Q: What does DFT-PBEsol give for trigonal Y2GaN3 (space group P3m1)?
A: The second-order elastic constant C13 is 107.9 GPa, the second-order elastic constant C33 is 130.3 GPa, the second-order elastic constant C44 is 48.17 GPa, the ν (Hill average) is 0.373, the longitudinal sound velocity vl (polycrystalline) is 5.737 km/s and the S-wave velocity of the polycrystalline material is 2.578 km/s.

Task: estimate the DFT-PBE result for rhombohedral ordered Sc0.5In0.5N (space group R-3m).
Answer: second-order elastic constant C13 88.84 GPa, second-order elastic constant C33 339.5 GPa, second-order elastic constant C44 76.90 GPa, ν (Hill average) 0.264, longitudinal sound velocity vl (polycrystalline) 7.024 km/s and S-wave velocity of the polycrystalline material 3.978 km/s

Task: estimate the DFT-PBE result for tetragonal AlSnAsSe (space group P4/mmm).
Answer: second-order elastic constant C13 21.13 GPa, second-order elastic constant C33 145.8 GPa, second-order elastic constant C44 25.73 GPa, ν (Hill average) 0.254, longitudinal sound velocity vl (polycrystalline) 4.523 km/s and S-wave velocity of the polycrystalline material 2.596 km/s

Task: estimate the DFT-PBEsol result for rhombohedral CuCNTe (space group R3m).
Answer: second-order elastic constant C13 24.88 GPa, second-order elastic constant C33 157.6 GPa, second-order elastic constant C44 7.47 GPa, ν (Hill average) 0.350, longitudinal sound velocity vl (polycrystalline) 3.939 km/s and S-wave velocity of the polycrystalline material 1.892 km/s